{"compound": "InAl7N8", "space_group": "Cm", "system": "Nb_{In} center, alloy with an ordered atomic arrangement", "method": "DD-RSH-CAM", "remark": "a further charge may be stable", "most positive stable charge state [e]": 2, "lowest stable charge state q [e]": 0.00}
{"compound": "4H-SiC", "system": "Li_{i} center", "method": "r2SCAN with HSE06 band edges", "remark": "a lower state may be missing", "most positive stable charge state [e]": 1, "lowest stable charge state q [e]": 0.00}